Simulation summary

At the PBE+D3(BJ) level, Mo3ReS8 (space group Pmm2, No. 25) (-0.5% [100] uniaxial strain) shows a longest Mo–neighbour distance in the first coordination sphere of 2.441 Å and an average transverse strain of 0.109 %. According to DFT (r2SCAN), ordered W0.5Mo0.5O3 (space group Imma, No. 74) ((100)-plane biaxial strain: +1%) has a longest Mo–neighbour distance in the first coordination sphere of 1.915 Å and a lattice strain perpendicular to the (100) planes of -0.129 %.